r²SCAN ΔSCF on r²SCAN+rVV10 geometries gives a Hf atom (in C7H12HfNO; bonded to O, N and 5 C, and to 3 O of the surface) of the adsorbed product of the step O-Hf(C5H5)(NMe2)2* + H2O → O-Hf(C5H5)(NMe2)(OH)* + HNMe2 (earlier: HfCp(NMe2)3 binds at O-H and loses NMe2 as HNMe2) on hydroxylated m-HfO2(001) at a bridging OH coverage of 7.6 nm⁻² (adsorption density 0.95 nm⁻²) (remark: its lab check passed, but had no case like this; the product may have lower forms; less sure for a transition metal in a compound) a Hf 4f7/2 binding energy shift relative to the substrate peak of 0.16 eV, an initial-state contribution to the Hf 4f7/2 core-level shift relative to the substrate peak of 0.24 eV and a Hf 4f7/2 XPS shift due to final-state effects, measured from the substrate's own peak of -0.08 eV.